DFT results

- tetragonal Sn$_{3}$Ni$_{12}$Nb in P4/mmm, No. 123: r²SCAN modulus of rigidity (G) 92 GPa, elastic modulus (E) 239 GPa